DFT results

[HSE06] ZnPTe3 [C2/m], sheet, 1 layer: calculated VBM–CBM gap = 1.2 eV
[optB88-vdW] trigonal niobium rhenium silicide NbReSi [P31m, #157], neutral Si-site vacancy (6-fold site), 27-atom cell, from the pure elements (remark: doubtful: it includes the strain energy of another functional's geometry): formation enthalpy = 1.0 eV